r²SCAN+rVV10 shifted to the HSE06 gap predicts that CsHgAsSe₃ [P2₁/c] has a refractive index at 589 nm (along b) of 2.68, a refractive index at 589 nm (nearly perpendicular to the ab plane) of 2.92 and a refractive index at 589 nm (at 7° from a) of 2.93.
r²SCAN shifted to the HSE06 gap gives RbAcTa₂O₇ [P4/mmm] a refractive index at 589 nm (across c) of 1.95 and a refractive index at 589 nm (along c) of 2.00.
r²SCAN shifted to the HSE06 gap gives BaRh₂(SeO₃)₄ [P2/c] a refractive index at 589 nm (at 16° from c) of 2.09, a refractive index at 589 nm (at 57° from a) of 2.14 and a refractive index at 589 nm (along b) of 2.19.
r²SCAN shifted to the HSE06 gap gives Li2ThS3 [C2/m] a refractive index at 589 nm (perpendicular to the ab plane) of 2.38, a refractive index at 589 nm (along b) of 2.47 and a refractive index at 589 nm (along a) of 2.47.
r²SCAN+rVV10 shifted to the HSE06 gap predicts that C₁₂H₁₄CuN₄O₄ [P2₁] has a refractive index at 589 nm (at 44° from c) of 1.61, a refractive index at 589 nm (at 44° from a) of 1.70 and a refractive index at 589 nm (along b) of 1.71.
r²SCAN+rVV10 shifted to the HSE06 gap predicts that RbAl(NH2)4 [P4/n] has a refractive index at 589 nm (across c) of 1.66 and a refractive index at 589 nm (along c) of 1.63.
r²SCAN+rVV10 shifted to the HSE06 gap predicts that Ba2GaSiP [P21/m] has a refractive index at 589 nm (along b) of 2.90, a refractive index at 589 nm (along c) of 3.06 and a refractive index at 589 nm (perpendicular to the bc plane) of 3.63.
r²SCAN shifted to the HSE06 gap + SOC gives Na₂BaPbCl₆ [R3] a refractive index at 589 nm (across c) of 1.83 and a refractive index at 589 nm (along c) of 1.80.
r²SCAN shifted to the HSE06 gap gives CaRhF6 [R-3] a refractive index at 589 nm (across c) of 1.72 and a refractive index at 589 nm (along c) of 1.80.
r²SCAN+rVV10 shifted to the HSE06 gap predicts that Rb₆ZnS₄ [P6₃mc] has a refractive index at 589 nm (across c) of 2.00 and a refractive index at 589 nm (along c) of 1.99.
r²SCAN+rVV10 shifted to the HSE06 gap gives C₁₀H₁₄O₃ [P2₁] a refractive index at 589 nm (along b) of 1.57, a refractive index at 589 nm (at 37° from c) of 1.69 and a refractive index at 589 nm (at 50° from a) of 1.81.
r²SCAN+rVV10 shifted to the HSE06 gap predicts that Te2Se [Pnnm] has a refractive index at 589 nm (along a) of 4.63, a refractive index at 589 nm (along b) of 4.26 and a refractive index at 589 nm (along c) of 3.49.
r²SCAN shifted to the HSE06 gap predicts that Li₃Cu₂F₇ [Cmc2₁] has a refractive index at 589 nm (along a) of 1.49, a refractive index at 589 nm (along b) of 1.51 and a refractive index at 589 nm (along c) of 1.55.
r²SCAN shifted to the HSE06 gap gives Ra₂HIO₆ [Cm] a refractive index at 589 nm (at 6° from a) of 1.83, a refractive index at 589 nm (along b) of 1.85 and a refractive index at 589 nm (nearly perpendicular to the ab plane) of 1.85.
r²SCAN+rVV10 shifted to the HSE06 gap gives C₃₁H₃₄Co₃O₆P₃ [P1] a refractive index at 589 nm (at 27° from b) of 1.94, a refractive index at 589 nm (at 34° from a) of 1.95 and a refractive index at 589 nm (at 63° from b) of 1.97.
r²SCAN+rVV10 shifted to the HSE06 gap gives TlCeGeS₄ [P1̄] a refractive index at 589 nm (at 44° from a) of 2.31, a refractive index at 589 nm (at 46° from a) of 2.33 and a refractive index at 589 nm (at 26° from c) of 2.38.